First-principles data

The point defect Ta_Sc in cubic Sc2O3 (space group Ia-3) (on the 24d site with 6 O neighbours at a mean 2.12 Å, with the pure elements as reservoirs) was studied in rev-vdW-DF2 with HSE06 band edges (remark: not checked against measurements), where its formation energy with Fermi level in mid gap equals 1.38 eV and its most stable charge with Fermi level in mid gap equals 2 e.
Within rev-vdW-DF2 with HSE06 band edges, the point defect Se_S in 1T-HfS2 (space group P-3m1) (with the pure elements as reservoirs) (remark: not checked against measurements) is found to have a formation energy with Fermi level in mid gap of 0.43 eV and a most stable charge with Fermi level in mid gap of 0.00 e.
Within rev-vdW-DF2 with HSE06 band edges, the point defect Mn_Sr in tausonite (TiSrO3) (with the pure elements as reservoirs) (remark: not checked against measurements) is found to have a formation energy with Fermi level in mid gap of 4.11 eV and a most stable charge with Fermi level in mid gap of 1 e.
The point defect O_Sb in ordered AlSb0.5As0.5 (space group P-4m2) (an ordered alloy, with the pure elements as reservoirs) was studied in r2SCAN+rVV10 with HSE06 band edges (remark: not checked against measurements), where its formation energy with Fermi level in mid gap equals -2.39 eV and its most stable charge with Fermi level in mid gap equals -1 e.
The point defect La_Mg in ordered Mg0.5Zn0.5Se (space group P-4m2) (an ordered alloy, with the pure elements as reservoirs) was studied in HSE06 (remark: a hybrid suits this metal reservoir poorly; not checked against measurements), where its formation energy with Fermi level in mid gap equals -0.77 eV, its most stable charge with Fermi level in mid gap equals 1 e and its formation energy with Fermi level at valence band top (charge +1) equals -2.24 eV.
Within HSE06, the point defect Pt_Bi in rhombohedral Bi2Te3 (with the pure elements as reservoirs) (remark: a hybrid suits this metal reservoir poorly; not checked against measurements) is found to have a formation energy with Fermi level in mid gap of 0.38 eV, a most stable charge with Fermi level in mid gap of 1 e, a formation energy with Fermi level at valence band top (charge +1) of -0.06 eV and a formation energy with Fermi level at valence band top (charge -1) of 1.22 eV.
The point defect Ba_Ga in ordered Ga0.25Al0.75P (space group P-43m) (an ordered alloy, with the pure elements as reservoirs) was studied in r2SCAN with HSE06 band edges (remark: not converged with the cell's size; not checked against measurements), where its formation energy with Fermi level in mid gap equals 2.10 eV and its most stable charge with Fermi level in mid gap equals -1 e.
Within rev-vdW-DF2 with HSE06 band edges, the point defect Ba_Hf in ordered Hf0.5Zr0.5O2 (space group P2_1) (an ordered alloy, with the pure elements as reservoirs) (remark: not converged with the cell's size; not checked against measurements) is found to have a formation energy with Fermi level in mid gap of 5.39 eV and a most stable charge with Fermi level in mid gap of -2 e.
Within HSE06, Ba on Sn's site in Zn2SnO4 (space group P4122) (with the pure elements as reservoirs) (remark: not checked against measurements) is found to have a formation energy with Fermi level in mid gap of 4.05 eV, a most stable charge with Fermi level in mid gap of -1 e, a formation energy with Fermi level at valence band top (charge +3) of 1.74 eV, a formation energy with Fermi level at valence band top (charge +1) of 3.08 eV, a formation energy with Fermi level at valence band top (charge -1) of 5.70 eV and a formation energy with Fermi level at valence band top (charge -2) of 7.40 eV.
Within rev-vdW-DF2 with HSE06 band edges, vanadium (V, which isn't a vacancy) on Mo's site in 2H-MoTe2 (space group P63/mmc) (with the pure elements as reservoirs) (remark: not checked against measurements) is found to have a formation energy with Fermi level in mid gap of -0.20 eV and a most stable charge with Fermi level in mid gap of -1 e.
The point defect Na_Al in ordered In0.25Al0.75As (space group P-43m) (an ordered alloy, with the pure elements as reservoirs) was studied in r2SCAN with HSE06 band edges (remark: not checked against measurements), where its formation energy with Fermi level in mid gap equals 2.02 eV and its most stable charge with Fermi level in mid gap equals -2 e.
Within rev-vdW-DF2 with HSE06 band edges, the point defect Au_Sc in ordered Sc0.125Al0.875N (space group Cm) (an ordered alloy, with the pure elements as reservoirs) (remark: not checked against measurements) is found to have a formation energy with Fermi level in mid gap of 7.81 eV and a most stable charge with Fermi level in mid gap of -1 e.
Within r2SCAN with HSE06 band edges, the point defect Bi_Y in Al3YN4 (space group Cm) (an ordered alloy, with the pure elements as reservoirs) (remark: not checked against measurements) is found to have a formation energy with Fermi level in mid gap of 5.47 eV and a most stable charge with Fermi level in mid gap of 1 e.
Fe on Al's site in CuAu-ordered GaAlAs2 (space group P-4m2) (an ordered alloy, with the pure elements as reservoirs) was studied in HSE06 (remark: a hybrid suits this metal reservoir poorly; not checked against measurements), where its formation energy with Fermi level in mid gap equals 1.32 eV, its most stable charge with Fermi level in mid gap equals -1 e, its formation energy with Fermi level at valence band top (charge 0) equals 1.67 eV and its formation energy with Fermi level at valence band top (charge -1) equals 2.25 eV.
The point defect Mn_i in ordered AlSb0.75As0.25 (space group P-43m) (an ordered alloy, with the pure elements as reservoirs) was studied in rev-vdW-DF2 with HSE06 band edges (remark: a lower state may be missing; not checked against measurements), where its formation energy with Fermi level in mid gap equals 1.72 eV and its most stable charge with Fermi level in mid gap equals 1 e.
Within HSE06, the point defect Sr_Al in ordered In0.5Al0.5P (space group P-4m2) (with the pure elements as reservoirs) (remark: not checked against measurements) is found to have a formation energy with Fermi level in mid gap of 1.00 eV, a most stable charge with Fermi level in mid gap of -1 e, a formation energy with Fermi level at valence band top (charge 0) of 1.78 eV and a formation energy with Fermi level at valence band top (charge -1) of 2.13 eV.